First-principles data

Task: estimate the r²SCAN with semicore states result for a Ga atom (bonded to 5 O at 1.86 to 2.12 Å) in amorphous indium gallium zinc oxide with an atomic ratio of In:Ga:Zn = 1:4:1 (defect-free, quenched sample 7) (remark: such values missed their lab check; a learned potential made the glass; the sign means little, as η is near 1).
Answer: gallium-71 quadrupolar coupling C_Q -19.1 MHz

Q: What does r²SCAN give for α-phase Ga₂O₃ (space group R-3c) with 3.12% of the Ga atoms replaced by Ce (1.3×10²¹ cm⁻³) (periodic array of neutral dopants, at the undoped r2SCAN lattice, no spin-orbit coupling) (remark: not checked against measurements; dopant states pin the Fermi level, so the carrier count is an estimate)?
A: The conduction band velocity normalized to the undoped band's at the level one electron per dopant would reach (corrected for the dopant array's band folding) is 0.97, the spectral weight of the unfolded conduction band at the level corresponding to one electron per dopant is 89 %, the relative Ce weight in conduction-band states at the one-electron-per-dopant filling level is 3.6 % and the site-projected conduction-band weight (replaced atom, before doping, at the level reached with one electron per dopant) is 1.6 %.

Task: estimate the r²SCAN ΔSCF on r²SCAN+rVV10 geometries result for a surface O atom (bonded to 5 Mg, and to Si of the adsorbate; 0.1 Å above the adsorbate-free surface's top heavy atom) beside intact adsorbed SiH3(NMe2) on pristine MgO (100) facet (coverage 0.71 per nm²) (remark: its lab check passed, but had no case like this).
Answer: O 1s core ionization energy (relative to the vacuum level of the surface with no adsorbate, calibrated using one experimental peak) 535.41 eV, O 1s relative binding energy (substrate line set to zero) 1.54 eV, initial-state contribution to the substrate-referenced oxygen 1s binding-energy shift 1.50 eV and relaxation contribution to the O 1s chemical shift with respect to the substrate peak 0.04 eV

Task: estimate the r²SCAN+rVV10 on rescaled r²SCAN geometries result for the bound He–vacancy pair, with the vacancy on the Si site, in titanium disilicide (No. 63) (the lowest of the inequivalent Si sites, He next to 6 Ti and 6 Si) (remark: not checked against measurements).
Answer: interstitial He–vacancy binding energy without zero-point correction (positive = attractive) 2.39 eV and zero-point-corrected vacancy binding energy E_bind of interstitial He (ZPE from r2SCAN, positive when binding is favorable) 2.44 eV

Q: What does HSE06+D3(BJ) give for V_O near the interface of amorphous HfO₂ deposited on monolayer WS₂ (4.3 Å into the amorphous HfO2 from interface 2, at a site bonded to 4 Hf) (remark: one site in one model; one charge is only metastable; includes a wider rearrangement of the stack; not converged with the cell's size; a lower structure may be missing; this method missed its lab check; includes rebonding)?
A: The mass-weighted displacement ΔQ between charge states +2 and 0 is 26.4 amu^½ Å.

Q: What does HSE06 ΔSCF on r²SCAN+rVV10 geometries give for a surface Ti atom (bonded to 5 O, and to I of the adsorbate; 1.5 Å below the adsorbate-free surface's top heavy atom) beside reacted SiH2I2 (split into H2ISi (on O) and I (on Ti)) on hydroxylated (001) face of anatase-phase TiO₂ bearing 4.7 terminal OH groups per square nanometer (coverage 0.78 per nm²) (remark: its lab check passed, but had no case like this; the real surface's full reconstruction is left out; other products may be lower; less sure for a transition metal in a compound)?
A: The Ti 2p3/2 relative binding energy (substrate line set to zero) is -0.55 eV.

Task: estimate the TASK result for interstitial fluorine near the Si(001)/SiO₂ interface (model 2) (1.3 Å into the Si from interface 1, bonded to 2 Si at charge +1, bonded to 1 Si at charge -1) (remark: one site in one model; a metastable level in HSE06; includes a wider rearrangement of the stack; its rebonding leaves an atom further out short of a bond; the defect moves or rebonds away from this site; its depth differs with its charge; the same calculation in HSE06 missed its lab check).
Answer: (0/-1) charge transition level above the Si VBM 0.20 eV

Q: What does PBEsol on r²SCAN+rVV10 geometries give for a free-standing HfO₂ slab (parent phase: polar orthorhombic Pca21, orientation: (111), cation layers: 6) (polar axis c, with 1 × (OH⁻ added on the positive face and H⁺ added on the negative face), doped with 1 Ti for Hf per 45 Å² cell, dopants in the outermost cation layer at the polarization's negative face) (remark: the same calculation in r2SCAN+rVV10 missed its lab check)?
A: The E_seg (vs. middle of the film, negative = favorable) is -0.267 eV per Ti.

Task: estimate the binary-encounter-Bethe (BEB) theory on G0W0 levels//ωB97X-D3(BJ) result for gaseous Me2SO2 (name: dimethyl sulfone) (remark: not checked against measurements).
Answer: total electron ionization cross section at 12 eV 0.101 Å², total electron ionization cross section at 15 eV 0.858 Å², total electron ionization cross section at 20 eV 3.13 Å², total electron ionization cross section at 30 eV 7.02 Å², total electron ionization cross section at 50 eV 10.7 Å² and total electron ionization cross section at 70 eV 11.7 Å²

Q: What does harmonic transition-state theory on rev-vdW-DF2 give for the reaction AlCl3* → AlCl2* + Cl* on Al/Sc-terminated Al3Sc(111) precovered with 10.3 Sc per nm² (1.16 nm² cell) (remark: this method missed its lab check on clean surfaces' barriers; the surface itself rearranges; the program warned about an electronic state; may be too fast, as any rise to the separated fragments isn't counted)?
A: The log10 of the reactive sticking probability at 300 °C is 0.0.

Task: estimate the HISS result for substitutional In on an Hf site near the amorphous HfO₂/amorphous InGaZn₄O₇ interface (2.6 Å into the amorphous HfO2 from interface 1, at a site bonded to 7 O) (remark: one site in one model; shallow levels aren't counted; includes a wider rearrangement of the stack).
Answer: stable charge state at the VBM of amorphous InGaZn₄O₇ 1 e and defect charge state with the Fermi level at the conduction band edge of amorphous InGaZn₄O₇ -1 e

Q: What does HSE06 on r²SCAN geometries give for rutile GeO2 (P42/mnm) with Sn on 6.25% of the Ge sites (2.2×10²¹ cm⁻³) (periodic array of neutral dopants, at the undoped r2SCAN lattice, no spin-orbit coupling) (remark: not checked against measurements)?
A: The number of mobile carriers per dopant in the bands of the host is 0.00, the computed energy gap of the pure host crystal is 3.719 eV and the computed Eg between filled and empty bands (doped supercell, sampled k-points) is 3.861 eV.

Q: What does r²SCAN on r²SCAN+rVV10 geometries give for a vacuum-separated HfO₂ (001) slab containing 2 cation planes and constructed from the tetragonal structure (space group P42/nmc) (indexed on a 3.6 × 3.6 × 5.2 Å cell, with 2 H2O taken up on each face per 25 Å² cell) (remark: not checked against measurements; it may have no barrier to the lower form; only metastable)?
A: The energy with respect to the bulk monoclinic (P21/c) phase and isolated H₂O at 0 K is 141.1 meV per cation.

Q: What does PBE0-D3(BJ)//ωB97X-D3(BJ) give for an intermediate of the gas-phase ligand exchange Ir(acac)(cod) + Al(CH3)3 → Ir(CH3)(cod) + Al(acac)(CH3)2 (singlet, with both the old and the new bonds; acac: acetylacetonate, cod: 1,5-cyclooctadiene) (remark: not checked against measurements)?
A: The enthalpy at 298 K with respect to the infinitely separated reactants is -91.0 kJ mol⁻¹.

Q: What does r²SCAN+rVV10//rev-vdW-DF2 give for the reaction TaCl5* → TaCl4* + Cl* on Si-terminated TaSi2(10-12) precovered with 13.8 H per nm² (1.53 nm² cell) (remark: the same calculation in rev-vdW-DF2 missed its lab check on clean surfaces' barriers; the surface itself rearranges; any barrier to entering the layer is left out)?
A: The apparent activation barrier, referenced to the gas-phase reactant is 0.00 eV.

Q: What does PBEsol on rescaled r²SCAN geometries give for mode I cleavage on (100) in calcium fluoride (No. 225) (fluorite-type structure, a cut that shares one atomic plane's atoms between the two sides, with F outermost on both sides) (remark: not checked against measurements; this cut was chosen for its relaxed work, and a flat one may break fewer bonds)?
A: The rigid W_sep (both faces together, unrelaxed) is 2.47 J/m^2 and the rigid-block cohesive strength estimated at the separation of maximum traction in r2SCAN is 17.8 GPa.